Computed values

Compound & Space group & Case & Theory & Remark & Result \\
\hline
W3MoO12 & P4 & -1% biaxial strain in the (001) plane & PBEsol & - & energy relative to the unstrained cell 1.594 meV/atom; mean in-plane stress, positive in tension -1.583 GPa \\
YbNaS$_2$ & R$\bar{3}$m & - & HSEsol & 4f levels left out & computed smallest direct gap 4.185 eV \\
PbAl$_2$ & I4/mmm & - & LDA & - & density of states within about 0.2 eV of the Fermi level 0.485 states/eV per atom; mean Fermi velocity 11.00 10⁵ m/s \\
InAu$_4$Sb & R3 & - & PBE & - & computed band gap 0.00 eV \\
titanium monosilicide & Cmmm & under uniaxial strain of -3% in the [001] direction & PET-OMAD-S (machine-learned potential) & - & lowest optical phonon at the zone centre (negative if imaginary) 196.2 cm⁻¹ \\
ordered Ge$_{0.5}$Si$_{2.5}$N$_4$ & I$\bar{4}$ & biaxially strained by +2.25% in the (100) plane, cell otherwise fixed & HSE06@PBE & - & computed smallest direct gap 4.747 eV \\
AlIrRuTi & P4mm & under uniaxial strain of +2% in the [110] direction & r2SCAN & - & lowest optical phonon at the zone centre (negative if imaginary) 135.5 cm⁻¹ \\
Zr$_2$HfO$_6$ & Immm & - & PBEsol & - & volume 10.7 Å³/atom \\